* cubic CaAgP (F-43m): M05-2X calculated lowest direct bandgap 2.957 eV
* monoclinic SrPbMgO2ICl (Cm): DFT-PBEsol (remark: without LO-TO splitting) highest Γ-point phonon frequency 595 cm⁻¹